[r²SCAN] amorphous In-Zn oxide (In:Zn = 2:1), In atom (bonded to 5 O at 2.06 to 2.24 Å), defect-free, quenched sample 3 (remark: such values missed their lab check, which had only other elements; a learned potential made the glass; the sign means little, as η is near 1): quadrupole coupling C_Q of ¹¹⁵In = 95 MHz, field-gradient asymmetry η = 0.97
[HSE06 on r2SCAN geometries] amorphous In-Ga-Zn oxide (In:Ga:Zn = 3:1:1), In atom (bonded to 6 O at 2.08 to 2.32 Å) (the 3rd highest in coupling of 3 such), defect-free, quenched sample 5 (remark: such values missed their lab check, which had only other elements; a learned potential made the glass): quadrupole coupling C_Q of ¹¹⁵In = -286 MHz
[HSE06 on r2SCAN geometries] amorphous indium zinc oxide with an atomic In:Zn ratio of 1:1, In atom (bonded to 6 O at 2.12 to 2.27 Å), defect-free, quenched sample 6 (remark: such values missed their lab check, which had only other elements; a learned potential made the glass): quadrupole coupling C_Q of ¹¹⁵In = 104 MHz
[LAK on r2SCAN geometries] amorphous-phase In2O3, In atom (bonded to 6 O; 3.71 Å from the defect) at an O vacancy (charge +2; the missing O was bonded to 4 In; nearest metals In at 2.2 Å, In at 2.6 Å, In at 2.7 Å, In at 2.8 Å and In at 3.6 Å) (remark: such values missed their lab check, which had only other elements; a learned potential made the glass; includes a lasting rearrangement of the glass): quadrupole coupling C_Q of ¹¹⁵In = 273 MHz
[HSE06 on r2SCAN geometries] non-crystalline In–Ga–Zn oxide with [In]:[Ga]:[Zn] = 2:1:3, In atom (bonded to 5 O and 1 H; to 6 O without the defect; 2.19 Å from the defect) at an O vacancy holding two H (charge 0; as two H on metals; the missing O was bonded to 1 Ga and 3 Zn; nearest metals Zn at 1.9 Å, Zn at 2.0 Å, Zn at 2.5 Å, Ga at 3.2 Å and Zn at 3.3 Å) (remark: such values missed their lab check, which had only other elements; a learned potential made the glass): quadrupole coupling C_Q of ¹¹⁵In = -339 MHz
[LAK on r2SCAN geometries] amorphous indium gallium oxide with an atomic In:Ga ratio of 1:1, In atom (bonded to 4 O and 1 H; to 5 O without the defect; 2.22 Å from the defect) at an O vacancy holding two H (charge +2; as one H on metal and a hydroxyl; the missing O was bonded to 2 In and 2 Ga; nearest metals Ga at 2.0 Å, In at 2.3 Å, Ga at 2.3 Å, In at 3.0 Å and In at 3.3 Å) (remark: such values missed their lab check, which had only other elements; a learned potential made the glass; the sign means little, as η is near 1): quadrupole coupling C_Q of ¹¹⁵In = 249 MHz
[r²SCAN] amorphous indium gallium oxide with an atomic In:Ga ratio of 3:1, In atom (neighbours O at 2.06, 2.10, 2.18 and 2.29 Å; H at 1.74 Å; nearest metal In at 3.20 Å; 1.74 Å from the defect) at an O vacancy holding one H (charge -1; as H on metal; the missing O was bonded to 4 In; nearest metals In at 1.7 Å, In at 2.3 Å, In at 2.4 Å, In at 2.7 Å and In at 3.2 Å) (remark: such values missed their lab check, which had only other elements; a learned potential made the glass; it may ionize in a larger cell; metals trap two of the electrons, and in HSE06 such forms are almost never as stable as charge +1; the sign means little, as η is near 1): quadrupole coupling C_Q of ¹¹⁵In = -415 MHz, field-gradient asymmetry η = 0.90
[HSE06 on r2SCAN geometries] non-crystalline In–Ga–Zn oxide with [In]:[Ga]:[Zn] = 5:1:3, In atom (bonded to 5 O at 2.01 to 2.50 Å), defect-free, quenched sample 5 (remark: such values missed their lab check, which had only other elements; a learned potential made the glass): quadrupole coupling C_Q of ¹¹⁵In = 339 MHz